DFT results

At the HSE06 ΔSCF on r²SCAN+rVV10 geometries level, a surface Si atom (bonded to 3 N, and to I of the adsorbate; 0.4 Å below the adsorbate-free surface's top heavy atom; one of 2 alike) beside intact adsorbed SiH2I2 on bare (0001)-oriented β-Si₃N₄ surface (adsorbed at a surface density of 0.67 × 10¹⁴ per cm²) (remark: its lab check passed, but had no case like this; the surface is metastable, as it has a lower form; at best metastable, as a reacted form is lower) shows a core-level Si 2p3/2 binding energy (from the vacuum level of the adsorbate-free surface, calibrated to one measured line) of 107.00 eV and a core-level Si 2p3/2 binding-energy shift (relative to the substrate's own line) of 0.19 eV.
At the HSE06 ΔSCF on r²SCAN+rVV10 geometries level, a surface Si atom (bonded to 2 Si and Ge, and to F of the adsorbate; 0.4 Å below the adsorbate-free surface's top heavy atom) beside reacted ClF3 (split into Cl (on Ge) and 3 × F (on Si)) on bare Si0.5Ge0.5(100), with buckled dimers (p(2×2)) (coverage 0.82 per nm²) (remark: one random arrangement of the alloy; other products may be lower) shows a core-level Si 2p3/2 binding energy (from the vacuum level of the adsorbate-free surface, calibrated to one measured line) of 104.81 eV and a core-level Si 2p3/2 binding-energy shift (relative to the substrate's own line) of 0.58 eV.